We ran DFT-PBEsol on MgPb2ZnTe4 in R3m, No. 160 (remark: without LO-TO splitting) and found that its top zone-centre optical mode is 255 cm^-1. When CaSnO3 (calcium stannate) in R3c, No. 161 is calculated with DFT (r2SCAN) (remark: without LO-TO splitting), the top zone-centre optical mode is 736 cm^-1. When InZnGa6 in P4/mmm, No. 123 is calculated with hybrid DFT (HSE06) (remark: without LO-TO splitting), the top zone-centre optical mode is 158 cm^-1. When Rh5Cu in P4/mmm, No. 123 is calculated with HISS (remark: without LO-TO splitting), the top zone-centre optical mode is 260 cm^-1. When double perovskite Ba2ScNbO6 in Fm-3m, No. 225 is calculated with DFT-PBEsol (remark: without LO-TO splitting), the top zone-centre optical mode is 789 cm^-1. When Li2TlPO4 in I-42m is calculated with DFT (r2SCAN) (remark: without LO-TO splitting), the top zone-centre optical mode is 983 cm^-1. We ran PET-OMat-S (machine-learned potential) on CoNiCuSn2 in P3m1, No. 156 (remark: without LO-TO splitting) and found that its top zone-centre optical mode is 256 cm^-1. We ran DFT-PBEsol on Ni2Cu2Al in I4/mmm, No. 139 ((001)-plane biaxial strain: +2%) (remark: without LO-TO splitting) and found that its top zone-centre optical mode is 328 cm^-1. When ScHfZr3 in Cm is calculated with DFT (r2SCAN) (remark: without LO-TO splitting), the top zone-centre optical mode is 200 cm^-1. We ran GAM on LaPt2Ge2 in I4/mmm, No. 139 (remark: without LO-TO splitting) and found that its top zone-centre optical mode is 216 cm^-1. When Ag4SnSb in P4/mmm, No. 123 is calculated with DFT-PBEsol (remark: without LO-TO splitting), the top zone-centre optical mode is 148 cm^-1. We ran DFT-PBEsol on Sc3GaN4 in I4/mmm, No. 139 (at 7.5 GPa) (remark: without LO-TO splitting) and found that its top zone-centre optical mode is 583 cm^-1. We ran HSEsol on CdY3N in Pm-3m (remark: without LO-TO splitting) and found that its top zone-centre optical mode is 357 cm^-1. When InGaS2 in P21/m, No. 11 ((010)-plane biaxial strain: +2.4%) is calculated with DFT (LDA) (remark: without LO-TO splitting), the top zone-centre optical mode is 416 cm^-1. When CdPb4Te5 in I4/mmm is calculated with PET-OMat-S (machine-learned potential) (remark: without LO-TO splitting), the top zone-centre optical mode is 118 cm^-1. When Zn4GaSn in Pmmm, No. 47 is calculated with DFT-PBEsol (remark: without LO-TO splitting), the top zone-centre optical mode is 174 cm^-1.